- CaCdPH (R-3m): MACE-MPA-0+D3(BJ) (machine-learned potential) (remark: without LO-TO splitting) highest zone-center phonon 1194 cm⁻¹
- CaLa₂HfO₆ (R3̄): MACE-MPA-0 (machine-learned potential) (remark: without LO-TO splitting) highest zone-center phonon 647 cm⁻¹
- Na₃MnCl₅ (I4/mcm): GGA-PBEsol (remark: without LO-TO splitting) highest zone-center phonon 334 cm⁻¹
- Pb₃Sn₂ZnS₆ (C2/m): PET-OMAD-S (machine-learned potential) (remark: without LO-TO splitting) highest zone-center phonon 295 cm⁻¹